Crystal & Space group & Theory & Volume per atom [Å³ per atom] \\
\hline
CaMg2Sn2 & I4/mmm & r²SCAN & 25.5 \\
Nd$_2$Ge$_2$O$_7$ & P2$_1$/c & r²SCAN & 13.2 \\